Simulation summary

ωB97M-V/SMD//B3LYP-D4 with no outer waters and a literature proton hydration energy predicts that the aqueous equilibrium [CeF3(H2O)5]⁺ ⇌ [CeF3(OH)(H2O)3] + H2O + H⁺ (remark: this method missed its lab check; the method's mean absolute error on like measurements is 4.1 log units) has a negative base-10 logarithm of the acid dissociation constant at 25 °C of 2.3 and a standard free energy of reaction (ΔG°_r, 25 °C) of 12.9 kJ mol⁻¹.
DD-RSH-CAM gives Cd on Mg's site in rutile MgF2 in P42/mnm (remark: a charge may not be stable; the host's gap may be too wide) a trap level E$_t$ − E$_v$ (0/−) of 12.45 eV, a trap depth E$_c$ − E$_t$ (0/−) of 1.76 eV, a trap level E$_t$ − E$_v$ (−/2−) of 12.50 eV and a trap depth E$_c$ − E$_t$ (−/2−) of 1.72 eV.
r2SCAN+rVV10 predicts that a gain peak (mostly the Si-H stretch of SiH3 bonded to O; the highest in wavenumber of 3 such) in the infrared difference spectrum (after less before, reacting groups only, field normal to the surface, 20 cm-1 line width) of the step O-H* + SiH3(NiPr2) → O-SiH3* + HNiPr2 on a-InGaZnO$_4$ with 6.9 surface OH sites per nm² (computational cell 1.2 nm² in area) (remark: not checked against measurements; one small patch, and a learned potential made the glass; the product may have lower forms) has a per-cell gain in infrared absorption intensity, given as that of one equally tall line of 35 km/mol.
r2SCAN+rVV10 predicts that an MFM capacitor at V = 0 (film: Pca21 Hf$_{0.5}$Zr$_{0.5}$O$_2$ (111), both electrodes: Ru (0001)) (6 cation planes thick, ordered alloy, hcp Ru strained to fit the film, abrupt single-domain model, polarization counted from cubic fluorite, with Sc in place of all the outermost cations and 1/2 O removed for each outermost cation at its top interface, polarized toward the top interface, at the interface that the polarization points toward) (remark: not checked against measurements) has an O(film)–Ru(electrode) contacts per unit interface area of 6.6 per nm², a minimum d(O–Ru) across the interface (film O, electrode Ru) of 2.13 Å, an average length of interfacial contacts between O atoms of the film and Ru atoms of the electrode of 2.18 Å, a Sc(film)–Ru(electrode) contacts per unit interface area of 28.7 per nm², a minimum d(Sc–Ru) across the interface (film Sc, electrode Ru) of 2.86 Å and an average length of interfacial contacts between Sc atoms of the film and Ru atoms of the electrode of 3.20 Å.
HSE06 predicts that C on N's site next to C on N's site in wurtzite AlN in P63mc (charge +3, spin 1/2, about Cs symmetry, nucleus: N with 5 Al at 1.87 to 2.19 Å, 4.34 Å from the atom with the most spin) has a ¹⁴N isotropic hyperfine coupling constant of 3.41 MHz, a ¹⁴N anisotropic hyperfine constant b (A∥ = a + 2b) of 0.84 MHz, a C$_Q$(¹⁴N) of 1.09 MHz, an electric field gradient asymmetry parameter of 0.43, a local spin population from Voronoi analysis of 0.016 electrons and an integrated s spin density inside the atomic PAW sphere of 0.001 electrons.
transition-state theory with Eckart tunneling on PW6B95-D3(BJ)//ωB97X-D3(BJ) predicts that the protolytic elimination of HCl from MoCl$_2$F$_2$ + HF to form MoClF$_3$ in the gas phase (remark: the same calculation in ωB97M-V missed its lab check on rates) has a base-10 logarithm of the limiting high-pressure rate constant k$_∞$ in cm³ molecule⁻¹ s⁻¹ at 100 °C of -20.0, a base-10 logarithm of the limiting high-pressure rate constant k$_∞$ in cm³ molecule⁻¹ s⁻¹ at 200 °C of -18.5, a base-10 logarithm of the limiting high-pressure rate constant k$_∞$ in cm³ molecule⁻¹ s⁻¹ at 300 °C of -17.6 and a base-10 logarithm of the limiting high-pressure rate constant k$_∞$ in cm³ molecule⁻¹ s⁻¹ at 400 °C of -16.8.
HSE06 on r2SCAN geometries predicts that an O atom (bonded to 1 In, 1 Ga and 2 Zn; 2.95 Å from the defect) at an O vacancy holding one H (charge -1; as H on metal; the missing O was bonded to 2 In and 1 Ga; nearest metals Zn at 1.6 Å, Ga at 1.7 Å, In at 2.3 Å, In at 2.5 Å and In at 3.7 Å) in amorphous phase of In-Ga-Zn-O with 1:2:1 cation stoichiometry (remark: such values missed their lab check; a learned potential made the glass; metals trap two of the electrons, and in HSE06 such forms are almost never as stable as charge +1) has an oxygen-17 quadrupolar coupling C_Q of 3.01 MHz.
PBEsol ΔSCF on r2SCAN+rVV10 geometries predicts that an F atom (bonded to W, and to Zr of the surface; one of 3 alike) of intact adsorbed WF6 on hydroxylated monoclinic ZrO$_2$ ($\bar{1}$11) facet with 4.5 μ-OH groups per nm² (θ = 0.75 nm⁻²) (remark: its lab check passed, but had no case like this; a bond of the surface opens) has an E$_B$(F 1s) (adsorbate-free surface E$_{vac}$ = 0, calibrated to one experimental line) of 689.76 eV.
r2SCAN gives As on Si's site next to Sb on Si's site in diamond cubic Si in Fd-3m (net spin 0 μB at charge +2 and 1 μB at charge +1) (remark: the pair isn't bound at some charges) a generalised configuration coordinate offset ΔQ between the +2 and +1 charge states of 0.84 amu^½ Å and a peak atomic displacement for the +2/+1 charge-state pair of 0.06 Å.
optB88-vdW//rev-vdW-DF2 predicts that CH$_2$NC adsorbed on Al/Cu-terminated η2-CuAl(001) (axes b < c < a) (remark: the same calculation in rev-vdW-DF2 missed its lab check) has an E$_{form}$ (ref. CH$_4$(g), NH$_3$(g), H$_2$(g)) of 3.00 eV.
CCSD(T)//ωB97X-D3(BJ) gives the bimolecular oxidative-addition reaction between PtCl2(CO)(g) and HBr(g) producing PtHBrCl2(CO)(g) (remark: the same calculation in ωB97M-V missed its lab check on activation energies; its basis overbinds saddles with such heavy atoms, so the barrier is probably too low) an activation enthalpy at 298 K relative to the separated reactants on the singlet surface of -16.4 kJ mol⁻¹.
r2SCAN on r2SCAN+rVV10 geometries gives a surface Si atom (bonded to 3 N, and to C of the adsorbate; 0.2 Å below the adsorbate-free surface's top heavy atom) beside intact adsorbed C2H4 on pristine β-Si$_3$N$_4$(0001) (θ = 0.67 nm⁻²) (remark: the surface is metastable, as it has a lower form) a ground-state Bader charge of Si of 2.98 e and a Bader charge on Si in the core-hole state, including the charge of the hole of 2.62 e.
r2SCAN+rVV10//rev-vdW-DF2 gives the bond-breaking step H$_2$O* → OH* + hydrogen adatom on rhodium (111) with a preadsorbed PF$_3$ density of 3.0 nm⁻² (slab area 1.01 × 10⁻¹⁴ cm² per cell) (remark: the same calculation in rev-vdW-DF2 missed its lab check on clean surfaces' barriers; the slab's lower magnetic state isn't used) an activation energy from the adsorbed reactant of 1.05 eV, a reverse activation barrier from the separately adsorbed products of 1.14 eV, a transition-state energy referenced to the vapour-phase reactant of 0.32 eV and a transition-state energy relative to that on the clean surface, both referenced to the gas phase of 0.00 eV.
LAK on r2SCAN geometries gives an O atom (bonded to 1 In and 3 Ga; 3.82 Å from the defect) at interstitial H (charge +1; as a hydroxyl; nearest metals Zn at 2.3 Å, Ga at 2.6 Å, In at 2.6 Å, In at 2.7 Å and Ga at 2.9 Å) in amorphous phase of In-Ga-Zn-O with 2:3:1 cation stoichiometry (remark: such values missed their lab check; a learned potential made the glass) an oxygen-17 quadrupolar coupling C_Q of 3.68 MHz.
ωB97M-V//ωB97X-D3(BJ) predicts that gaseous Co(vtms)(CO) (name: carbonyl(vinyltrimethylsilane)cobalt) (remark: not checked against measurements; a ground state's spin is unsure) has an adiabatic electron affinity (EA_a) of 0.70 eV.
G0W0@r2SCAN + r2SCAN+rVV10 relaxation energies predicts that Sb-site N in GaAlSb$_2$ in P$\bar{4}$m2 (ordered phase of the alloy) (remark: spin-orbit coupling matters here, and is left out; a charge may not be stable; not converged with the cell's size; not checked against measurements) has a trap level E$_t$ − E$_v$ (0/−) of 1.13 eV and a trap level E$_t$ − E$_v$ (−/2−) of 1.10 eV.